First-principles data

As measured, bulk CsK2Sb (Fm-3m) has a band gap of 1.0 eV. r2SCAN meta-GGA gives the (110) face of bialkali antimonide CsK₂Sb (9.1 Å thick layer) a calculated Eg (direct) of 0.539 eV.
DFT (PBEsol) gives the (010) face of ScTiGe₄ (Amm2, #38) (7.5 Å thick layer) a vacuum work function of 4.32 eV.
DFT-LDA gives rock salt ZrN (Fm-3m, #225) a DOS within ~0.4 eV of EF of 0.323 states/eV per atom.
MACE-MPA-0 (machine-learned potential) predicts that the Va_Ti× defect (next to 10 Al and 2 Ti) in Ti₃TaPt₂Al₆ (Imm2, #44) (relative to the pure elements, supercell of 24 atoms) has a formation energy E_f of 2.17 eV.
PET-OMat-S (machine-learned potential) gives LaRh2B2N (I4/mmm) a lowest q = 0 optical phonon frequency ν_opt (minus sign if imaginary) of 115.7 cm⁻¹.
DFT (PBEsol) predicts that MnPd₂Au (P4/mmm, #123) has a ΔEf of -0.22 eV atom⁻¹.
DFT (PBEsol) gives the (10-10) surface of YSc2Al6 (P6/mmm) (13.4 Å film) a vacuum work function of 4.43 eV.
r2SCAN meta-GGA gives ZrIn₂Ga (I4/mmm, #139) a lattice constant a of 4.106 Å and a c lattice constant of 9.787 Å.